Calculated properties

| formula | symmetry | case | theory | remark | result |
|---|---|---|---|---|---|
| polar orthorhombic (Pca21) Hf0.5Zr0.5O2 with Y on 6.25% of the cation sites and compensating vacancies on 1.56% of the O sites | - | (111) film at -3% biaxial strain, one quasi-random Hf15Zr15Y2O63 cell | PBEsol | not checked against measurements | mean strain-clamped static permittivity, electronic plus ionic 24.2; static dielectric constant normal to the film at fixed strain 24.9; mean electronic dielectric constant 5.26; ε$_{aa}$(0) at fixed strain, a being the long axis 20.1; constant-strain static dielectric constant, b-axis component 24.6; clamped static relative permittivity along the polar axis c 27.9 |
| clean (110) surface of tantalum | - | Al atom (bonded to 4 Ta of the surface) of reacted AlCl3 (split into Al (on Ta) and 3 × Cl (on Ta)), areal coverage of 0.81 per square nanometer | r²SCAN ΔSCF on r²SCAN+rVV10 geometries | its lab check passed, but had no case like this; its calibration, in a metal, may not carry over; other products may be lower | Al 2p3/2 binding energy (referenced to the Fermi level, calibrated to one measured line) 71.65 eV |
| AlN(10$\bar{1}$0) with full NH$_2$ coverage of the surface Al sites and full H coverage of the surface N sites (one per site) | - | reaction N-H* + AlMe3 → N-AlMe2* + CH4 (first ligand exchange), cell cross-section 0.93 nm² parallel to the surface | rev-vdW-DF2//r²SCAN+rVV10 | not checked against measurements; includes a rearrangement after desorption; other bonds change too | ΔE$_{des}$ of the gaseous product -0.11 eV |
| Si2N2O | Cmc21 | B on Si's site next to interstitial H, charge -1, spin 1/2, about C1 symmetry, nucleus: B with 1 O at 1.48 Å and 3 N at 1.59 to 1.61 Å, part of the defect, 2.97 Å from the atom with the most spin | PBEsol on HSE06 geometries | this charge is never the stable one | isotropic component of the boron-11 hyperfine interaction -0.33 MHz; axial part b of the boron-11 hyperfine tensor (where A∥ = a + 2b) 0.84 MHz; boron-11 quadrupole coupling constant (QCC) 0.26 MHz; net unpaired spin inside the atomic Voronoi polyhedron 0.001 electrons |
| Si(111):H (1 H per top Si) | - | etch step (*Si)3Si• + NF3(g) → (*Si)3SiF + NF2(g) (the dangling bond taking F from NF3), computational cell spanning 1.15 nm² in the surface plane | r²SCAN+rVV10 | its k-points omit Γ, so the gap may be too wide | E$_{LUMO}$ of the reacted slab (E$_{vac}$ = 0, any gas product removed) -3.83 eV |
| MoSi$_2$ | I4/mmm, #139 | freestanding (101) thin film (t = 1.78 nm), 18-atomic-layer slab, Si-terminated on both sides, unrelaxed spacing of 0.99 Å to the subsurface Mo layer | PBEsol on rescaled r²SCAN geometries | not checked against measurements | energy per atom relative to the bulk crystal at 0 K 0.235 eV per atom; effective surface energy γ$_{eff}$ at 0 K (excess energy per nominal area) 2.51 J m⁻² |
| oxidation of the In–P bond in the InP cluster model In(OH)$_2$(H$_2$O)-PH$_2$ by HO$_2$⁻ in water | - | 3 more waters included explicitly, 1 mol dm⁻³ etchant, oxidation proceeds stepwise | r²SCAN-D4/SMD//B3LYP-D4 | this method missed its lab check; B3LYP-D4 and ωB97M-V disagree, so the saddle may be misplaced; the metal has fewer neighbors than in many solids, so may react far more easily than its film; the metal may hold too few waters; ωB97M-V's barriers on metals are below measured ones | maximum Gibbs energy rise from the reactants or any minimum to a later transition state at 25 °C 64.4 kJ/mol; log10 of the pseudo-first-order Eyring rate constant per bond in s⁻¹ at 25 °C and 1 mol/L etchant 1.5 |
| Mo(CO)6 adsorbed on fluorinated monoclinic ZrO2(-111), with 18.0 F per nm² | - | coverage 0.75 per nm², intact | r²SCAN+rVV10 | not checked against measurements; the surface is metastable, as it has a lower form; a bond of the surface opens | adsorbate binding energy E$_b$ (more negative = stronger binding) -0.68 eV |
| one additional Cl atom incorporated in an amorphous Ru$_{50}$Ta$_{50}$ matrix | - | ensemble average over cells | r²SCAN on a learned potential's geometries | an unconverged hop may be higher; a learned potential made the glass | mean hop length along the easiest endless path 1.5 Å |
| SiBr$_3$N(CH$_3$)$_2$ on Si-terminated tetragonal WSi$_2$(112) | - | - | rev-vdW-DF2 | - | ZPE change on adsorption 0.03 eV; net charge of the adsorbed species by Bader analysis -0.03 e; work function shift on adsorption at 1 adsorbate per 1.24 nm² -0.76 eV; ω$_{max}$ of the adsorbate (harmonic) 3036 cm-1 |
| gaseous WClBr4⁻ | - | triplet, anion of: tetrabromochlorotungsten | ωB97X-D3(BJ) | - | maximum bond angle θ(Br-W-Cl) 120 deg |
| amorphous multicomponent oxide with In, Ga and Zn cations in a mole ratio of 1:3:2 | - | In atom (neighbours O at 2.05, 2.10 and 2.20 Å; H at 1.79 and 1.99 Å; nearest metal Zn at 3.08 Å; 1.58 Å from the defect) at an O vacancy holding two H (charge 0; as two H on metals; the missing O was bonded to 2 In, 1 Ga and 1 Zn; nearest metals In at 1.6 Å, Ga at 1.8 Å, Zn at 2.7 Å, In at 3.3 Å and Ga at 3.8 Å) | r²SCAN | not checked against measurements; a learned potential made the glass; the structure isn't a minimum in HSE06; includes a lasting rearrangement of the glass; with the core hole its sign may differ | initial-state indium 1s core-electron binding energy minus its mean value in the film without defects 0.55 eV; change in the atom's initial-state In 1s binding energy on introducing the defect 0.23 eV |
| Ar–La pair (neutral atoms, isolated) | - | lowest-lying state found, measured from the free-atom dissociation limit | scalar-relativistic MP2 | not checked against measurements | pair interaction energy at an interatomic distance of 1.5 Å 30.50 eV; pair interaction energy at an interatomic distance of 1.6 Å 22.05 eV; pair interaction energy at an interatomic distance of 1.8 Å 11.21 eV; pair interaction energy at an interatomic distance of 2 Å 5.742 eV; pair interaction energy at an interatomic distance of 2.4 Å 1.495 eV; pair interaction energy at an interatomic distance of 2.6 Å 0.781 eV |
| monolayer PtSe$_2$ sliding on monolayer ZrS$_2$ from the antiparallel AbC AcB to the antiparallel AbC BaC configuration | - | stacking listed bottom to top, anions in uppercase, layers strained to a common in-plane lattice constant | rev-vdW-DF2 | not checked against measurements | lattice const. 3.686 angstrom; change in the electrostatic potential rise from the vacuum below to the vacuum above -110.0 mV; magnitude of ΔP_2D/2 on switching (out-of-plane dipole per unit area) 0.487 pC/m |
| monoclinic HfO2 | P21/c | W on Hf's site, net spin 2 μB at charge -2 and 1 μB at charge -3, in a metastable form at charge -2 | HSE06 | one charge is never the lowest (negative U); the same atoms are lower as another defect; the host also self-traps holes; such energies were too low in their lab check | vertical optical emission energy, defect to valence band, charge -3 before capture 3.94 eV |
| wurtzite GaN | - | Cu$_{\mathrm{Ga}}$ defect, charge -1, spin 1/2, about Cs symmetry, nucleus: Cu with 4 N at 1.96 to 2.05 Å, part of the defect and with the most spin | PBEsol on HSE06 geometries | transition-metal guests' couplings missed their lab check; not a gapped ground state in this method; the orbital term is left out, and may be large | dipolar ⁶³Cu hyperfine coupling A$_{dip}$ (A∥ = A$_{iso}$ + 2A_dip) 160 MHz |
| otherwise clean Si(001)-2×1 with one C atom in the nearest top site of the same kind that isn't bonded to the site | - | reaction BH2* → BH* + H* (decomposition of an adsorbed fragment; the group's H moves to a surface Si atom that is three or more bonds from its site, and its B atom bonds to a surface Si atom that is bonded to its site) at the two atoms of one dimer (Si-BH2 and Si-H), cell cross-section 2.36 nm² parallel to the surface | transition-state theory on rev-vdW-DF2//r²SCAN+rVV10 | r2SCAN+rVV10 missed its lab check on barriers; the reference surface relaxed to a lower form; the surface rearranged as it relaxed | lg(k/s⁻¹) at 400 °C 5.1; lg(k/s⁻¹) at 600 °C 7.0; lg(k/s⁻¹) at 800 °C 8.1; lg(k/s⁻¹) at 1000 °C 8.9 |
| α-cristobalite SiO$_2$(101) slab with single (Q3) silanols at a coverage of 4.9 nm⁻² | - | C atom (in a molecule with no bond to the surface; bonded to H and 2 C; one of 2 alike) of intact adsorbed pyrrole, areal coverage of 0.61 per square nanometer | HSE06 ΔSCF on r²SCAN+rVV10 geometries | not checked against measurements | core-level C 1s binding-energy shift (relative to C bonded to H and 2 C in gaseous pyrrole) 0.00 eV |
| gas-phase reaction SbI3 → SbI2 + I | - | - | ωB97M-V//PBE0-D3(BJ) | - | DH_298 (bond dissociation enthalpy) 183.3 kJ/mol; Δ$_r$G (298 K, 1 bar) 142 kJ/mol; Δ$_r$G (500 K, 1 bar) 112 kJ/mol; Δ$_r$G (700 K, 1 bar) 83 kJ/mol |
| two H sitting in one O vacancy of amorphous In-Ga oxide having In:Ga = 1:2 | - | E$_F$ = E$_C$, 8 sampled sites capable of trapping electrons | r²SCAN | a learned potential made the glass; not checked against measurements | percentage of sites whose stable charge state is +2 100 % |
| adsorbate-free, TiO$_2$-terminated (001) slab of tetragonal SrTiO$_3$ | - | etch step CF4(g) → CF2 (on 1 O) + 2 F (each on 1 Ti) (CF4 breaking its C-F bond), simulation cell with a 1.21 nm² cross-section parallel to the surface | rev-vdW-DF2//r²SCAN+rVV10 | not checked against measurements | activation energy from the adsorbed state 1.96 eV; transition-state energy vs. reactants at infinite separation 1.74 eV; reverse reaction barrier 3.68 eV; overall energy barrier (largest energy rise from any state to any later state) 1.96 eV |
| F–La pair (neutral atoms, isolated) | - | lowest-lying state found, measured from the free-atom dissociation limit | scalar-relativistic Hartree-Fock | not checked against measurements | pair interaction energy at an interatomic distance of 1.2 Å 23.78 eV; pair interaction energy at an interatomic distance of 1.3 Å 13.10 eV; pair interaction energy at an interatomic distance of 1.4 Å 6.367 eV; pair interaction energy at an interatomic distance of 1.5 Å 2.007 eV; pair interaction energy at an interatomic distance of 1.6 Å -0.849 eV |
| zinc-blende AlP | F-43m | Zr on Al's site, in the growth that favours it most, with chemical potentials relative to the elements of -1.75 eV for Zr and -0.12 eV for Al | r²SCAN with HSE06 band edges + a polaron self-interaction correction | not checked against measurements | defect formation energy of the 0 charge state for E$_F$ at the valence band edge 2.65 eV |
| H⁺ dissociation from C$_3$H$_5$N$_2$⁺ (the conjugate acid of C$_3$H$_4$N$_2$) in aqueous medium | - | ligand, in any protonation state: pyrazole | ωB97M-V/SMD//B3LYP-D4 with 12 explicit outer waters plus a DLPNO-CCSD(T) correction found without them | the method's mean absolute error on like measurements is 1.0 log units; a structure keeps a stray imaginary mode | dissociation constant (pKa, 25 °C) 1.9 |